{"formula": "Cu3Au-type Ir3V", "case": "W_V center, substituted fraction x = 1/8", "xc": "PBEsol", "near-Fermi-level density of states (DOS, window half-width ≈ 0.4 eV) [states/eV per atom]": 0.671}